First-principles data

* Mn₂NiPtCl₈, isolated sheet: revPBE (remark: not the ground state) E_vac − E_CBM 5.76 eV
* Al₂InGaSe₄, neutral point defect V_Se (next to 2 Al and 1 Ga) in a sheet, 32-atom cell: GGA-PBE (remark: doubtful) E_vac − E_CBM 4.46 eV
* cotunnite-type barium diiodide, (001) facet, 5.3 Å film: r²SCAN E_vac − E_CBM 2.45 eV
* trigonal silicon dicarbide (P-3m1), (11-20) facet, 4.4 Å film: HSE06@PBE (remark: doubtful: the step to a band edge, which was taken from another method's bands, may not hold here) E_vac − E_CBM 4.29 eV
* rhombohedral GaAlAsBi (R3m), (11-20) facet, 10.5 Å film: PBE+D4 E_vac − E_CBM 4.12 eV
* CuPt-ordered InGaP₂, (11-20) facet, 8.1 Å film: PW91 E_vac − E_CBM 3.79 eV
* rhombohedral MgSnSSe (R3m), (11-20) facet, 5.9 Å film: vdW-DF2 E_vac − E_CBM 3.27 eV
* monoclinic In₃GaTe₂Se₂ (Cm), isolated sheet, 1 layer: r2SCAN+D4 (remark: doubtful) E_vac − E_CBM 4.27 eV